The neutral Na_{i} defect in trigonal Ru2Ba3NaO9 (space group P-3m1, trigonal) (30-site supercell, all Δμ = 0 relative to the elemental phases) was studied in PET-OMat-S (machine-learned potential), where its ΔE_f equals 0.63 eV. A neutral As vacancy in Y4GaAsS2 (space group P2/m) (32-atom cell, from the pure elements) was studied in DFT (LDA) (remark: doubtful: it includes the strain energy of another functional's geometry), where its ΔE_f equals 3.81 eV. Within AM05, the neutral In_{Cd} defect in tetragonal CdIn2Se4 (cadmium indium selenide) (space group I-42m, tetragonal) (28-site supercell, all Δμ = 0 relative to the elemental phases) (remark: doubtful: it includes the strain energy of another functional's geometry) is found to have a ΔE_f of 0.68 eV. Within DFT (LDA), the neutral Va_{Ir} defect in cubic IrNbMg2 (space group F-43m, cubic) (64-site supercell, all Δμ = 0 relative to the elemental phases) (remark: doubtful: it includes the strain energy of another functional's geometry) is found to have a ΔE_f of 5.40 eV. The neutral C_{i} defect in trigonal Ga4Zr8CN3 (space group P-3m1, trigonal) (48-site supercell, all Δμ = 0 relative to the elemental phases) was studied in r2SCAN+D3(BJ), where its ΔE_f equals 1.70 eV. The neutral Ca_{i} defect in rhombohedral ThCaI6 (space group R-3, rhombohedral) (32-site supercell, all Δμ = 0 relative to the elemental phases) was studied in DFT-r2SCAN, where its ΔE_f equals -0.45 eV. The neutral Va_{Sb} defect (next to 2 Ca, 2 Hf and 6 Sb) in tetragonal Ag2HfCaSb4 (space group P4mm, tetragonal) (32-site supercell, all Δμ = 0 relative to the elemental phases) was studied in DFT-PBEsol, where its ΔE_f equals 0.54 eV. Within r2SCAN+rVV10, the neutral Va_{O} defect (next to 3 Si) in trigonal Ga2CdSiO6 (space group P-3m1, trigonal) (40-site supercell, all Δμ = 0 relative to the elemental phases) is found to have a ΔE_f of 6.39 eV. Within DFT-PBEsol, a neutral S-on-W antisite in a sheet of WMoS4 (24-atom cell, from the pure elements) is found to have a ΔE_f of 5.97 eV. The neutral Va_{Co} defect in tetragonal In5CoY (space group P4/mmm, tetragonal) (28-site supercell, all Δμ = 0 relative to the elemental phases) was studied in DFT-r2SCAN, where its ΔE_f equals 0.38 eV. A neutral Li interstitial in In2GaP2As (space group I-4m2) (30-atom cell, from the pure elements) was studied in DFT-r2SCAN, where its ΔE_f equals 0.23 eV. The neutral Va_{Hf} defect (12-fold site) in monoclinic Hf3PTe3 (space group P21/m, monoclinic) (28-site supercell, all Δμ = 0 relative to the elemental phases) was studied in PET-MAD-S 1.6 (machine-learned potential), where its ΔE_f equals 2.87 eV.